Computed values

At the RPBE level, the (010) face of Y$_{2}$Ni$_{2}$In (Cmmm) shows a RPBE molecular adsorption energy of N$_{2}$ of -0.79 eV.

According to RPBE, the (010) face of V$_{2}$GaB$_{2}$ (Cmmm) has a RPBE molecular adsorption energy of N$_{2}$ of -0.08 eV.